{"formula": "BeCN2", "case": "film with its surfaces parallel to the (100) planes, about 9 Å thick (on the ordered crystal's own axes), with Si for the outermost C", "xc": "PBEsol", "ionization potential [eV]": 5.1}
{"formula": "ordered ZnS0.6Se0.4", "sg": "Imm2", "case": "(100)-oriented surface, 7.7 Å film", "xc": "sX-LDA", "ionization potential [eV]": 6.7}
{"formula": "O4WZn2", "sg": "C2/c", "case": "(001)-oriented surface, 6.5 Å film", "xc": "HSE06", "remark": "doubtful: the cells may differ in a second way, such as a distortion that only some of them made, so their differences needn't come from the stated change", "ionization potential [eV]": 5.5}
{"formula": "ordered In0.5Ga0.5S", "sg": "Cm", "case": "two-dimensional structure, 2 layers", "xc": "r2SCAN+D3(BJ)", "remark": "doubtful", "ionization potential [eV]": 5.8}
{"formula": "In5S7", "sg": "C2/m", "case": "(110)-oriented surface, 7.2 Å film", "xc": "MS-B86bl", "ionization potential [eV]": 5.0}
{"formula": "Br2FY", "sg": "Immm", "case": "two-dimensional structure, 2 layers", "xc": "r2SCAN+D3(BJ)", "ionization potential [eV]": 7.8}
{"formula": "CsYSnCl6", "sg": "P312", "case": "(11-20) surface, 7.2 Å film", "xc": "HSE06", "ionization potential [eV]": 7.3}
{"formula": "ordered SnS1.5Se0.5", "sg": "Cm", "case": "two-dimensional structure, 2 layers", "xc": "r2SCAN", "remark": "doubtful", "ionization potential [eV]": 6.8}
{"formula": "K2Li2SnTe4", "case": "film with its surfaces parallel to the (110) planes, about 9 Å thick (on the ordered crystal's own axes), with Se for the outermost Te", "xc": "PBEsol", "ionization potential [eV]": 5.5}
{"formula": "AlCOY", "sg": "R-3m", "case": "(11-20)-oriented surface, 6.9 Å film", "xc": "r2SCAN", "ionization potential [eV]": 3.5}
{"formula": "scheelite-type strontium chromate", "case": "(001)-oriented surface, 9.2 Å film", "xc": "MS1", "ionization potential [eV]": 7.2}
{"formula": "ClCuSe2", "sg": "P21/c", "case": "two-dimensional structure, 2 layers", "xc": "r2SCAN+D3(BJ)", "ionization potential [eV]": 5.7}
{"formula": "AcITl", "case": "neutral I monovacancy in a sheet, 24-atom cell", "xc": "PBEsol", "remark": "doubtful", "ionization potential [eV]": 3.6}
{"formula": "ordered Cd0.5Hg0.5S", "sg": "P-4m2", "case": "(100)-oriented surface, 14.5 Å film", "xc": "PBEsol", "ionization potential [eV]": 5.7}
{"formula": "HgPSb", "sg": "P3m1", "case": "(11-20)-oriented surface, 3.8 Å film", "xc": "HSE06", "ionization potential [eV]": 4.9}
{"formula": "zinc telluride", "sg": "P6422", "case": "(11-20)-oriented surface, 7.1 Å film", "xc": "HSE06", "ionization potential [eV]": 5.2, "lab value": "ZnTe (phase not stated): ionisation energy 5.76 eV (photothreshold)"}
{"formula": "CaPSe3", "sg": "P21/c", "case": "(110)-oriented surface, 9.0 Å film", "xc": "HSE06", "ionization potential [eV]": 5.7}
{"formula": "Cl6NaTl2Y", "sg": "R-3", "case": "(11-20)-oriented surface, 11.3 Å film", "xc": "r2SCAN", "ionization potential [eV]": 7.1}
{"formula": "I2Mg2Se", "case": "Te replacing Se in a sheet, 1 in 7", "xc": "r2SCAN+rVV10", "ionization potential [eV]": 6.5}
{"formula": "AuBaS3Sc", "sg": "Cmcm", "case": "(110)-oriented surface, 7.6 Å film", "xc": "HISS", "ionization potential [eV]": 5.9}
{"formula": "Ba3N2OZn", "sg": "P4/mmm", "case": "(110)-oriented surface, 5.7 Å film", "xc": "PBEsol", "ionization potential [eV]": 2.1}
{"formula": "perovskite CoO3Yb", "case": "(001)-oriented surface, 10.0 Å film", "xc": "PBEsol", "remark": "4f levels left out", "ionization potential [eV]": 4.9}
{"formula": "AlAs2Ga5P4", "sg": "Cm", "case": "(010)-oriented surface, 17.5 Å film", "xc": "r2SCAN", "ionization potential [eV]": 5.5}
{"formula": "FrHPo", "sg": "Amm2", "case": "(010)-oriented surface, 6.2 Å film", "xc": "HISS", "ionization potential [eV]": 2.4}